| formula | space group | theory | magnetic moment [μ_B/atom] |
|---|---|---|---|
| K2Fe(SeO3)2 | R-3m | r²SCAN+U | 0.00 |
| tetragonal Ru₂ScSi₂ | I4/mmm | r2SCAN meta-GGA | 0.00 |